{"compound": "Cd2Zn3Se3TeS", "space_group": "Cm, no. 8", "method": "PET-OMat-S (machine-learned potential)", "average volume per atom [A^3/atom]": 26}
{"compound": "TiGeO4", "space_group": "Cmmm, no. 65", "system": "-0.75% uniaxial strain along [001]", "method": "BLYP", "average volume per atom [A^3/atom]": 11}
{"compound": "AgInTe2O8", "space_group": "C2/m, no. 12", "system": "+1.5% biaxial strain in the (001) plane", "method": "DFT-HSE06", "average volume per atom [A^3/atom]": 18}
{"compound": "La2AuZnSi2", "space_group": "P-6m2", "method": "DFT-r2SCAN", "average volume per atom [A^3/atom]": 23}
{"compound": "Li3SeF", "space_group": "Pm-3m, no. 221", "method": "PBEsol+D3", "average volume per atom [A^3/atom]": 12}
{"compound": "CsVTeSe2", "space_group": "P-1, no. 2", "method": "DFT-PBEsol", "average volume per atom [A^3/atom]": 31}
{"compound": "HfNbMo2", "space_group": "Pm, no. 6", "method": "DFT-r2SCAN", "average volume per atom [A^3/atom]": 17}
{"compound": "PdPt2Bi2", "space_group": "R-3m, no. 166", "method": "DFT-HSE06", "average volume per atom [A^3/atom]": 21}
{"compound": "Li2MgH4", "space_group": "I4/mmm, no. 139", "method": "DFT-PBEsol", "average volume per atom [A^3/atom]": 10}
{"compound": "Pd8Ga", "space_group": "I4/mmm, no. 139", "method": "DFT-PBEsol", "average volume per atom [A^3/atom]": 14}
{"compound": "GaAl5As6", "space_group": "P-4m2, no. 115", "method": "SCAN+rVV10", "average volume per atom [A^3/atom]": 23}
{"compound": "Ca3PN3", "space_group": "P4/mmm, no. 123", "method": "MS0", "average volume per atom [A^3/atom]": 16}